First-principles data

Crystal	Space group	Method	Formation enthalpy [eV atom⁻¹]
tetragonal gadolinium rhodium beryllium silicide (GdRh₂BeSi)	I4mm	DFT-r2SCAN	-0.92